First-principles data

Sr<sub>3</sub>Pd<sub>3</sub>Au (space group C2/m, #12) by r²SCAN -> resistivity–mean free path product along the worst axis 55.6 ×10⁻¹⁶ Ω m²
HfPd<sub>7</sub>As<sub>2</sub> (space group I4/mmm, #139) by r²SCAN -> resistivity–mean free path product along the worst axis 27.1 ×10⁻¹⁶ Ω m²
Ba<sub>3</sub>In<sub>8</sub>Ge<sub>3</sub> (space group Immm, #71) by r²SCAN -> resistivity–mean free path product along the worst axis 31.1 ×10⁻¹⁶ Ω m²
LaIrZn (space group Pnma) by r²SCAN -> resistivity–mean free path product along the worst axis 28.0 ×10⁻¹⁶ Ω m²
LaNi2Ga3 (space group P6/mmm) by r²SCAN -> resistivity–mean free path product along the worst axis 12.6 ×10⁻¹⁶ Ω m²
HoCr<sub>4</sub>Al<sub>8</sub> (space group I4/mmm, #139) by r²SCAN -> resistivity–mean free path product along the worst axis 62.2 ×10⁻¹⁶ Ω m²
NiTeSe<sub>3</sub> (space group C2/m, #12) by r²SCAN -> resistivity–mean free path product along the worst axis 39.1 ×10⁻¹⁶ Ω m²
Sc<sub>5</sub>MgIr<sub>4</sub> (space group P4/mmm, #123) by r²SCAN -> resistivity–mean free path product along the worst axis 22.7 ×10⁻¹⁶ Ω m²
Rh<sub>2</sub>Pt<sub>4</sub>Cu<sub>3</sub> (space group C2/m, #12) by r²SCAN -> resistivity–mean free path product along the worst axis 21.5 ×10⁻¹⁶ Ω m²
Mn2FePd8 (space group C2/m) by r²SCAN -> resistivity–mean free path product along the worst axis 25.8 ×10⁻¹⁶ Ω m²
Sc<sub>2</sub>Pd<sub>9</sub>Sb (space group P4/mmm, #123) by r²SCAN -> resistivity–mean free path product along the worst axis 51.8 ×10⁻¹⁶ Ω m²
V<sub>2</sub>Co<sub>9</sub>Al (space group P4/mmm, #123) by r²SCAN -> resistivity–mean free path product along the worst axis 22.7 ×10⁻¹⁶ Ω m², spin polarization of the current -42 %
Pd<sub>8</sub>TeSe<sub>2</sub> (space group C2/m, #12) by r²SCAN -> resistivity–mean free path product along the worst axis 20.5 ×10⁻¹⁶ Ω m²
Sr<sub>2</sub>Pd<sub>3</sub>ZnGe<sub>4</sub> (space group P-4m2, #115) by r²SCAN -> resistivity–mean free path product along the worst axis 26.4 ×10⁻¹⁶ Ω m²
Mn3Ti3S8 (space group R-3m) by r²SCAN -> resistivity–mean free path product along the worst axis 525 ×10⁻¹⁶ Ω m², spin polarization of the current -100 %
Sc<sub>3</sub>NiIr<sub>2</sub>Sn<sub>3</sub> (space group P-62m, #189) by r²SCAN -> resistivity–mean free path product along the worst axis 57.0 ×10⁻¹⁶ Ω m²
MgIr2Al3 (space group Cmmm) by r²SCAN -> resistivity–mean free path product along the worst axis 14.6 ×10⁻¹⁶ Ω m²
La<sub>2</sub>Zn<sub>7</sub>Al (space group P-4m2, #115) by r²SCAN -> resistivity–mean free path product along the worst axis 19.9 ×10⁻¹⁶ Ω m²
Ba<sub>3</sub>Pt<sub>2</sub>Au<sub>3</sub> (space group Cmcm, #63) by r²SCAN -> resistivity–mean free path product along the worst axis 107 ×10⁻¹⁶ Ω m²
Ba2Au4Sn3Sb (space group P-4m2) by r²SCAN -> resistivity–mean free path product along the worst axis 51.2 ×10⁻¹⁶ Ω m²
Y3HfIr4 (space group P4/mmm) by r²SCAN -> resistivity–mean free path product along the worst axis 37.2 ×10⁻¹⁶ Ω m²
Sc3S4 (space group C2/m) by r²SCAN -> resistivity–mean free path product along the worst axis 33.1 ×10⁻¹⁶ Ω m²
Sc2HfTaC4 (space group P2/m) by r²SCAN -> resistivity–mean free path product along the worst axis 13.1 ×10⁻¹⁶ Ω m²
Y3ScZn4 (space group R-3m) by r²SCAN -> resistivity–mean free path product along the worst axis 13.6 ×10⁻¹⁶ Ω m²